- Sc$_{2}$Hf$_{2}$O$_{7}$ (Fd$\bar{3}$m): SevenNet-l3i5 (machine-learned potential) ΔH$_{f}$ -3.34 eV per atom
- Heusler ZrRu$_{2}$Sn: DFT-PBEsol ΔH$_{f}$ -0.61 eV per atom